Calculated properties

compound & symmetry & case & theory & remark & result \\
\hline
MgY$_2$CoC & P4/mmm & palladium dopant on a cobalt site, sublattice concentration 1/6 & DFT-r2SCAN & - & lattice parameter along the a axis 5.075 Å; c-axis lattice parameter 3.712 Å; doped-site bond distance d$_{avg}$, averaged over the 2 nearest neighbours 2.028 Å; change in average atomic volume 1.415 % \\
V$_4$Pt$_5$Au & P4/mmm & - & DFT-PBEsol & - & near-Fermi-level density of states (DOS, window half-width ≈ 0.2 eV) 0.685 states/eV per atom; polycrystalline shear modulus in the Voigt-Reuss-Hill approximation 109.2 GPa; Young's modulus (Voigt–Reuss–Hill average) 286.3 GPa; c$_{11}$ 506.2 GPa; c$_{12}$ 101.4 GPa; c$_{13}$ 169.2 GPa \\
B$_6$C & R$\bar{3}$m & zinc dopant on a boron site (next to 1 C), sublattice concentration 1/48 & DFT-HSE06 & - & substitutional energy 4.41 eV \\
RuCoAl & F$\bar{4}$3m & neutral aluminum-site vacancy, cell size N$_{atoms}$ = 24 & DFT-PBEsol & - & near-Fermi-level density of states (DOS, window half-width ≈ 0.4 eV) 1.297 states/eV per atom; spin polarization near the Fermi level 2.19 %; total spin magnetic moment of the cell 3.748 μ_B; maximum site-projected spin moment 1.702 μ_B \\
Rb2CaCdF6 & Fm-3m & - & DFT-r2SCAN & - & lattice parameter along the a axis 8.863 Å \\
HfZr7N8O4 & Imm2 & - & DFT-r2SCAN & doubtful & CBM effective mass 0.37 m_0 \\
LaNbPO & P4/nmm & - & SevenNet-l3i5 (machine-learned potential) & - & bulk modulus K 74 GPa \\
Y8Ge5Sn & I-4 & neutral Sn-on-Ge antisite (site 1 of 2), 28-atom cell & DFT-r2SCAN & - & average nearest-neighbor outward relaxation at the defect site 0.061 Å; max. displacement of host atoms 0.098 Å \\
Zr$_2$N$_2$O(101) slab & I4/mmm & 7.5 Å slab & DFT-PBEsol & - & IP 4.98 eV \\
GeHfO$_3$ & R3m & zirconium dopant on a hafnium site, sublattice concentration 1/9 & DFT-HSE06 & - & theoretical largest spacing between adjacent energy levels near the Fermi level 4.743 eV; theoretical HOMO-LUMO gap 4.743 eV \\
ScMnRuSi$_2$ & I$\bar{4}$m2 & - & DFT-PBEsol & - & lowest ω$_{opt}$(Γ) (< 0 if imaginary) 165.4 cm^-1 \\
ordered Cd$_{0.2}$Hg$_{0.2}$Zn$_{0.6}$Te & R3m & - & DFT-PBEsol & - & CBM effective mass 0.04 m_0 \\